Calculated properties

At the PBE+D3(BJ) level, Cl substituting for S (site 1 of 2) in Mo4S2Se5Te [P3m1] (1 in 6) shows a substitution energy of 1.06 eV.
According to DFT (PBE), a Mg-for-Ga substitution in monoclinic InGaAl2N4 [Pm] (1 in 4) (remark: doubtful: it includes the strain energy of another functional's geometry) has a substitution energy of 0.88 eV.
According to r2SCAN+SOC, Ge substituting for B in BAlSb2 [R3m] (1 in 7) (remark: doubtful: it includes the strain energy of another functional's geometry) has a substitution energy of -0.76 eV.
At the PET-OMat-S (machine-learned potential) level, an Al-for-Mo substitution in tetragonal MoSiC2 [P-4m2] (1 in 8) shows a substitution energy of -1.80 eV.
At the DFT (PBEsol) level, a Ga-for-Ge substitution (next to 3 Ge and 1 Sn) in rhombohedral SnGe2C [R3m] (1 in 14) shows a substitution energy of 0.04 eV.
At the optB88-vdW level, a Zn-for-In substitution in indium nitride (1 in 18) (remark: doubtful: it includes the strain energy of another functional's geometry) shows a substitution energy of 1.06 eV.
According to DFT (PBE), a N-for-O substitution (site 1 of 2) in tetragonal Rb3TaO8 [I-42m] (1 in 16) (remark: doubtful: it includes the strain energy of another functional's geometry) has a substitution energy of 2.57 eV.
According to SevenNet-l3i5 (machine-learned potential), Cl substituting for O in Cu2O [Pn-3m] (1 in 8) has a substitution energy of 1.44 eV.
According to DFT (r2SCAN), P substituting for C (3-fold site) in SnSi2CGe2 [P1] (1 in 6) has a substitution energy of -2.48 eV.
At the DFT (PBEsol) level, an Y-for-Sc substitution in tetragonal ScGa2AlN4 [P-42m] (1 in 4) shows a substitution energy of 0.98 eV.
According to RPBE, a Cu-for-Ti substitution in tetragonal Hf2ZrTiO8 [I-4] (1 in 4) (remark: doubtful: it includes the strain energy of another functional's geometry) has a substitution energy of 10.41 eV.
According to DFT (r2SCAN), an Au-for-Ag substitution in monoclinic AgAl3 [C2/m] (1 in 9) (remark: doubtful: it includes the strain energy of another functional's geometry) has a substitution energy of -0.54 eV.